Simulation summary

Within r2SCAN+rVV10, MgHgSn2As4 in I-4 (T/K = 300) is found to have a lattice thermal conductivity (a) of 2.5 W/(m K), a lattice thermal conductivity (b) of 2.5 W/(m K) and a lattice thermal conductivity (c) of 2.0 W/(m K).
orthorhombic GdCrO3 (T/K = 300) was studied in r2SCAN+U, where its lattice thermal conductivity equals 9.4 W/(m K), its isotopically pure lattice thermal conductivity equals 9.5 W/(m K), its lattice thermal conductivity in 100 nm grains equals 5.0 W/(m K), its lattice thermal diffusivity equals 3.3 mm²/s, its isochoric heat capacity equals 2.85 MJ/(m³ K) and its heat capacity weighted anharmonic linewidth percent of frequency equals 1.4.
Within r2SCAN+rVV10, Mg2Al2S5 in P-3m1 (T/K = 600) is found to have a lattice thermal conductivity (a) of 7.1 W/(m K) and a lattice thermal conductivity (b) of 7.1 W/(m K).
LuOI in P4/nmm (T/K = 300) was studied in r2SCAN+rVV10, where its lattice thermal conductivity (a) equals 6.9 W/(m K), its lattice thermal conductivity (b) equals 6.9 W/(m K) and its lattice thermal conductivity (c) equals 0.57 W/(m K).
Within r2SCAN+U, CoTiF6 in R-3 (T/K = 600) is found to have a lattice thermal conductivity of 2.3 W/(m K), an isotopically pure lattice thermal conductivity of 2.3 W/(m K), a lattice thermal conductivity in 100 nm grains of 2.1 W/(m K), a lattice thermal diffusivity of 0.76 mm²/s, an isochoric heat capacity of 3.00 MJ/(m³ K) and a heat capacity weighted anharmonic linewidth percent of frequency of 7.7.
Within r2SCAN+rVV10, Ag2ZnGeTe4 in I-4 (T/K = 300) is found to have a lattice thermal conductivity of 1.2 W/(m K), an isotopically pure lattice thermal conductivity of 1.2 W/(m K), a lattice thermal conductivity in 100 nm grains of 0.81 W/(m K), a lattice thermal diffusivity of 0.92 mm²/s, an isochoric heat capacity of 1.34 MJ/(m³ K) and a heat capacity weighted anharmonic linewidth percent of frequency of 4.0.
Within r²SCAN, AgCuIn2S4 in I-42m (T/K = 300) is found to have a lattice thermal conductivity (a) of 2.9 W/(m K), a lattice thermal conductivity (b) of 2.9 W/(m K) and a lattice thermal conductivity (c) of 2.4 W/(m K).
Within r2SCAN+U, LaMoO4 in Cmcm (T/K = 300) is found to have a lattice thermal conductivity of 5.1 W/(m K), an isotopically pure lattice thermal conductivity of 5.1 W/(m K), a lattice thermal conductivity in 100 nm grains of 3.6 W/(m K), a lattice thermal diffusivity of 2.4 mm²/s, an isochoric heat capacity of 2.14 MJ/(m³ K) and a heat capacity weighted anharmonic linewidth percent of frequency of 3.5.
orthorhombic BaZn2As2 (T/K = 300) was studied in r²SCAN, where its lattice thermal conductivity (a) equals 1.7 W/(m K), its lattice thermal conductivity (b) equals 2.9 W/(m K) and its lattice thermal conductivity (c) equals 1.9 W/(m K).
LiSrN in P42/mmc (T/K = 600) was studied in r²SCAN, where its lattice thermal conductivity (a) equals 6.7 W/(m K), its lattice thermal conductivity (b) equals 6.7 W/(m K) and its lattice thermal conductivity (c) equals 3.8 W/(m K).
Sr3CoRuO6 in C2/c (T/K = 300) was studied in r2SCAN+U, where its lattice thermal conductivity (a) equals 3.5 W/(m K), its lattice thermal conductivity (b) equals 3.0 W/(m K) and its lattice thermal conductivity (c) equals 2.9 W/(m K).
Within r²SCAN, Ba2Sn in Pnma (T/K = 600) is found to have a lattice thermal conductivity (a) of 0.43 W/(m K), a lattice thermal conductivity (b) of 0.44 W/(m K) and a lattice thermal conductivity (c) of 0.47 W/(m K).
CaNi(CO3)2 in R-3 (at 600 K) was studied in r2SCAN+U, where its lattice thermal conductivity (a) equals 3.7 W/(m K), its lattice thermal conductivity (b) equals 3.7 W/(m K) and its lattice thermal conductivity (c) equals 3.0 W/(m K).
Within r2SCAN+rVV10, NdTeCl in P4/nmm (T/K = 600) is found to have a lattice thermal conductivity of 2.2 W/(m K), an isotopically pure lattice thermal conductivity of 2.2 W/(m K), a lattice thermal conductivity in 100 nm grains of 1.9 W/(m K), a lattice thermal diffusivity of 1.4 mm²/s, an isochoric heat capacity of 1.52 MJ/(m³ K) and a heat capacity weighted anharmonic linewidth percent of frequency of 3.9.
Ba2CuWO6 in I4/mmm (T/K = 300) was studied in r²SCAN, where its lattice thermal conductivity (a) equals 6.0 W/(m K), its lattice thermal conductivity (b) equals 6.0 W/(m K) and its lattice thermal conductivity (c) equals 3.3 W/(m K).
CoSbS3 in Pnma (at 600 K) was studied in r²SCAN, where its lattice thermal conductivity equals 1.7 W/(m K), its isotopically pure lattice thermal conductivity equals 1.7 W/(m K), its lattice thermal conductivity in 100 nm grains equals 1.5 W/(m K), its lattice thermal diffusivity equals 0.82 mm²/s, its isochoric heat capacity equals 2.13 MJ/(m³ K) and its heat capacity weighted anharmonic linewidth percent of frequency equals 4.3.